Calculated properties

1. Ra2BiNbO6 (R-3): r²SCAN density-of-states mass of conduction electrons 2.6 mₑ, N$_{C}$ (300 K) 1e+20 cm^-3, energy difference between the first and second conduction bands 0.10 eV, hole effective mass m$_{p}$* 0.39 mₑ, density of states effective mass of holes 0.91 mₑ, effective DOS N$_{v}$ (T = 300 K) 2.2e+19 cm^-3
2. KAgO2 (Pmmm): r²SCAN density-of-states mass of conduction electrons 1.7 mₑ, N$_{C}$ (300 K) 5.7e+19 cm^-3, energy difference between the first and second conduction bands 4.83 eV, hole effective mass m$_{p}$* 1.9 mₑ, density of states effective mass of holes 2.0 mₑ, effective DOS N$_{v}$ (T = 300 K) 7.2e+19 cm^-3
3. BaMg$_{2}$Sb$_{2}$ (P$\bar{3}$m1, #164): r²SCAN+rVV10 density-of-states mass of conduction electrons 1.3 mₑ, N$_{C}$ (300 K) 3.6e+19 cm^-3, energy difference between the first and second conduction bands 1.44 eV, hole effective mass m$_{p}$* 0.48 mₑ, density of states effective mass of holes 0.98 mₑ, effective DOS N$_{v}$ (T = 300 K) 2.4e+19 cm^-3
4. Fr$_{2}$YbCl$_{4}$ (I4/mmm, #139): r²SCAN+rVV10 density-of-states mass of conduction electrons 0.37 mₑ, N$_{C}$ (300 K) 5.7e+18 cm^-3, energy difference between the first and second conduction bands 0.77 eV, density of states effective mass of holes 37 mₑ, effective DOS N$_{v}$ (T = 300 K) 5.7e+21 cm^-3, energy separation between the two highest valence bands 0.00 eV
5. Bi$_{25}$O$_{38}$ (P1, #1): r²SCAN density-of-states mass of conduction electrons 5.0 mₑ, N$_{C}$ (300 K) 2.8e+20 cm^-3, separation between the lowest conduction band and the next one of the same spin 1.29 eV, opposite-spin CB edge relative to the overall CB minimum 1.34 eV, hole effective mass m$_{p}$* 36 mₑ, density of states effective mass of holes 5.8 mₑ
6. C$_{6}$H$_{6}$AgBF$_{4}$N$_{4}$ (Pc, #7): r²SCAN+rVV10 density-of-states mass of conduction electrons 7.0 mₑ, N$_{C}$ (300 K) 4.6e+20 cm^-3, energy difference between the first and second conduction bands 0.00 eV, hole effective mass m$_{p}$* 2.3 mₑ, density of states effective mass of holes 3.4 mₑ, effective DOS N$_{v}$ (T = 300 K) 1.6e+20 cm^-3
7. Ca$_{2}$Nb$_{2}$O$_{7}$ (P$\bar{1}$, #2): r²SCAN density-of-states mass of conduction electrons 14 mₑ, N$_{C}$ (300 K) 1.3e+21 cm^-3, energy difference between the first and second conduction bands 0.00 eV, hole effective mass m$_{p}$* 27 mₑ, density of states effective mass of holes 14 mₑ, effective DOS N$_{v}$ (T = 300 K) 1.3e+21 cm^-3
8. BaCe$_{2}$CoN$_{4}$ (Cmcm, #63): r²SCAN density-of-states mass of conduction electrons 11 mₑ, N$_{C}$ (300 K) 9.6e+20 cm^-3, separation between the lowest conduction band and the next one of the same spin 0.00 eV, hole effective mass m$_{p}$* 4.1 mₑ, density of states effective mass of holes 8.6 mₑ, effective DOS N$_{v}$ (T = 300 K) 6.3e+20 cm^-3
9. KCu$_{2}$IBr$_{2}$ (P2$_{1}$/m, #11): r²SCAN+rVV10 density-of-states mass of conduction electrons 0.37 mₑ, N$_{C}$ (300 K) 5.5e+18 cm^-3, energy difference between the first and second conduction bands 1.13 eV, hole effective mass m$_{p}$* 3.5 mₑ, density of states effective mass of holes 3.6 mₑ, effective DOS N$_{v}$ (T = 300 K) 1.7e+20 cm^-3
10. La$_{3}$WN$_{5}$ (I4/mcm, #140): r²SCAN density-of-states mass of conduction electrons 2.8 mₑ, N$_{C}$ (300 K) 1.2e+20 cm^-3, energy difference between the first and second conduction bands 0.54 eV, hole effective mass m$_{p}$* 0.94 mₑ, density of states effective mass of holes 3.7 mₑ, effective DOS N$_{v}$ (T = 300 K) 1.8e+20 cm^-3
11. K$_{6}$Na$_{3}$GaSb$_{4}$ (P6$_{3}$/mmc, #194): r²SCAN+rVV10 density-of-states mass of conduction electrons 0.70 mₑ, N$_{C}$ (300 K) 1.5e+19 cm^-3, energy difference between the first and second conduction bands 0.00 eV, hole effective mass m$_{p}$* 1.2 mₑ, density of states effective mass of holes 3.1 mₑ, effective DOS N$_{v}$ (T = 300 K) 1.4e+20 cm^-3
12. Cs2SrV2O7 (C2/c): r²SCAN density-of-states mass of conduction electrons 6.2 mₑ, N$_{C}$ (300 K) 3.8e+20 cm^-3, energy difference between the first and second conduction bands 0.00 eV, hole effective mass m$_{p}$* 8.9 mₑ, density of states effective mass of holes 9.9 mₑ, effective DOS N$_{v}$ (T = 300 K) 7.8e+20 cm^-3
13. MnV3(PO4)6 (P1): r²SCAN+U density-of-states mass of conduction electrons 3.6 mₑ, N$_{C}$ (300 K) 1.7e+20 cm^-3, separation between the lowest conduction band and the next one of the same spin 0.02 eV, opposite-spin CB edge relative to the overall CB minimum 0.16 eV, hole effective mass m$_{p}$* 43 mₑ, density of states effective mass of holes 11 mₑ
14. SrLaAgS$_{3}$ (P2$_{1}$/m, #11): r²SCAN+rVV10 density-of-states mass of conduction electrons 1.3 mₑ, N$_{C}$ (300 K) 3.6e+19 cm^-3, energy difference between the first and second conduction bands 0.00 eV, hole effective mass m$_{p}$* 0.96 mₑ, density of states effective mass of holes 1.4 mₑ, effective DOS N$_{v}$ (T = 300 K) 4.3e+19 cm^-3
15. GdCl3 (Cmcm): r²SCAN+rVV10 density-of-states mass of conduction electrons 31 mₑ, N$_{C}$ (300 K) 4.3e+21 cm^-3, separation between the lowest conduction band and the next one of the same spin 0.00 eV, opposite-spin CB edge relative to the overall CB minimum 0.32 eV, hole effective mass m$_{p}$* 1.3 mₑ, in-plane hole effective mass m*$_{h}$,∥ 0.96 mₑ
16. La6IrCl11 (C2/m): r²SCAN+rVV10 density-of-states mass of conduction electrons 7.5 mₑ, N$_{C}$ (300 K) 5.2e+20 cm^-3, energy difference between the first and second conduction bands 0.20 eV, hole effective mass m$_{p}$* 5.0 mₑ, density of states effective mass of holes 6.3 mₑ, effective DOS N$_{v}$ (T = 300 K) 4e+20 cm^-3
17. AgSc$_{5}$Se$_{8}$ (F$\bar{4}$3m, #216): r²SCAN+rVV10 density-of-states mass of conduction electrons 1.3 mₑ, N$_{C}$ (300 K) 3.6e+19 cm^-3, energy difference between the first and second conduction bands 0.00 eV, hole effective mass m$_{p}$* 1.3 mₑ, density of states effective mass of holes 3.6 mₑ, effective DOS N$_{v}$ (T = 300 K) 1.7e+20 cm^-3
18. SrAgTaS$_{4}$ (P2$_{1}$/m, #11): r²SCAN+rVV10 density-of-states mass of conduction electrons 3.0 mₑ, N$_{C}$ (300 K) 1.3e+20 cm^-3, energy difference between the first and second conduction bands 0.14 eV, hole effective mass m$_{p}$* 1.8 mₑ, density of states effective mass of holes 2.3 mₑ, effective DOS N$_{v}$ (T = 300 K) 8.8e+19 cm^-3
19. LaGdCu2O2S2 (P4mm): r²SCAN density-of-states mass of conduction electrons 0.55 mₑ, N$_{C}$ (300 K) 1e+19 cm^-3, separation between the lowest conduction band and the next one of the same spin 0.01 eV, hole effective mass m$_{p}$* 1.2 mₑ, density of states effective mass of holes 2.5 mₑ, effective DOS N$_{v}$ (T = 300 K) 1e+20 cm^-3
20. La$_{7}$CoBr$_{12}$ (R$\bar{3}$, #148): r²SCAN+rVV10 density-of-states mass of conduction electrons 5.3 mₑ, N$_{C}$ (300 K) 3.1e+20 cm^-3, separation between the lowest conduction band and the next one of the same spin 0.00 eV, hole effective mass m$_{p}$* 1.8 mₑ, density of states effective mass of holes 1.9 mₑ, effective DOS N$_{v}$ (T = 300 K) 6.6e+19 cm^-3
21. C$_{10}$H$_{14}$O (Cmc2$_{1}$, #36): r²SCAN+rVV10 density-of-states mass of conduction electrons 3.9 mₑ, N$_{C}$ (300 K) 1.9e+20 cm^-3, energy difference between the first and second conduction bands 0.00 eV, hole effective mass m$_{p}$* 3.2 mₑ, density of states effective mass of holes 4.2 mₑ, effective DOS N$_{v}$ (T = 300 K) 2.1e+20 cm^-3
22. Li$_{2}$Cu$_{5}$Si$_{4}$O$_{14}$ (P$\bar{1}$, #2): r²SCAN density-of-states mass of conduction electrons 15 mₑ, N$_{C}$ (300 K) 1.5e+21 cm^-3, separation between the lowest conduction band and the next one of the same spin 0.02 eV, hole effective mass m$_{p}$* 7.2 mₑ, density of states effective mass of holes 7.4 mₑ, effective DOS N$_{v}$ (T = 300 K) 5e+20 cm^-3
23. FeAu$_{2}$CrS$_{4}$ (P$\bar{3}$m1, #164): r²SCAN density-of-states mass of conduction electrons 1.9 mₑ, N$_{C}$ (300 K) 6.6e+19 cm^-3, separation between the lowest conduction band and the next one of the same spin 0.54 eV, hole effective mass m$_{p}$* 0.70 mₑ, density of states effective mass of holes 1.2 mₑ, effective DOS N$_{v}$ (T = 300 K) 3.3e+19 cm^-3
24. Cs$_{2}$NaMn(CN)$_{6}$ (P2$_{1}$/c, #14): r²SCAN density-of-states mass of conduction electrons 8.2 mₑ, N$_{C}$ (300 K) 5.9e+20 cm^-3, separation between the lowest conduction band and the next one of the same spin 0.00 eV, opposite-spin CB edge relative to the overall CB minimum 2.52 eV, hole effective mass m$_{p}$* 13 mₑ, density of states effective mass of holes 4.9 mₑ
25. Li$_{4}$InSbO$_{6}$ (C2, #5): r²SCAN density-of-states mass of conduction electrons 0.46 mₑ, N$_{C}$ (300 K) 7.8e+18 cm^-3, energy difference between the first and second conduction bands 3.12 eV, hole effective mass m$_{p}$* 2.5 mₑ, density of states effective mass of holes 5.4 mₑ, effective DOS N$_{v}$ (T = 300 K) 3.2e+20 cm^-3
26. MgFeGe$_{2}$O$_{6}$ (P2$_{1}$/c, #14): r²SCAN+U density-of-states mass of conduction electrons 0.38 mₑ, N$_{C}$ (300 K) 6e+18 cm^-3, separation between the lowest conduction band and the next one of the same spin 1.47 eV, hole effective mass m$_{p}$* 47 mₑ, density of states effective mass of holes 17 mₑ, effective DOS N$_{v}$ (T = 300 K) 1.7e+21 cm^-3
27. Pb$_{4}$GaSb$_{3}$O$_{13}$ (R3m, #160): r²SCAN density-of-states mass of conduction electrons 0.29 mₑ, N$_{C}$ (300 K) 3.8e+18 cm^-3, energy difference between the first and second conduction bands 1.22 eV, hole effective mass m$_{p}$* 3.5 mₑ, density of states effective mass of holes 10 mₑ, effective DOS N$_{v}$ (T = 300 K) 8.5e+20 cm^-3
28. CsPF$_{6}$ (R$\bar{3}$m, #166): r²SCAN density-of-states mass of conduction electrons 0.57 mₑ, N$_{C}$ (300 K) 1.1e+19 cm^-3, energy difference between the first and second conduction bands 2.06 eV, hole effective mass m$_{p}$* 12 mₑ, density of states effective mass of holes 16 mₑ, effective DOS N$_{v}$ (T = 300 K) 1.7e+21 cm^-3
29. InAm$_{2}$SbO$_{7}$ (Imma, #74): r²SCAN density-of-states mass of conduction electrons 6.8 mₑ, N$_{C}$ (300 K) 4.5e+20 cm^-3, separation between the lowest conduction band and the next one of the same spin 0.09 eV, opposite-spin CB edge relative to the overall CB minimum 0.65 eV, hole effective mass m$_{p}$* 2.7 mₑ, density of states effective mass of holes 2.2 mₑ
30. SmRhO3 (Pnma): r²SCAN density-of-states mass of conduction electrons 7.2 mₑ, N$_{C}$ (300 K) 4.8e+20 cm^-3, energy difference between the first and second conduction bands 0.00 eV, hole effective mass m$_{p}$* 2.2 mₑ, density of states effective mass of holes 2.2 mₑ, effective DOS N$_{v}$ (T = 300 K) 8.1e+19 cm^-3
31. SiSeS (Ima2, #46): r²SCAN+rVV10 density-of-states mass of conduction electrons 1.2 mₑ, N$_{C}$ (300 K) 3.3e+19 cm^-3, energy difference between the first and second conduction bands 1.22 eV, hole effective mass m$_{p}$* 2.0 mₑ, density of states effective mass of holes 3.4 mₑ, effective DOS N$_{v}$ (T = 300 K) 1.6e+20 cm^-3
32. Ra2YRuO6 (Fm-3m): r²SCAN density-of-states mass of conduction electrons 1.3 mₑ, N$_{C}$ (300 K) 3.6e+19 cm^-3, separation between the lowest conduction band and the next one of the same spin 0.48 eV, hole effective mass m$_{p}$* 3.2 mₑ, density of states effective mass of holes 3.8 mₑ, effective DOS N$_{v}$ (T = 300 K) 1.9e+20 cm^-3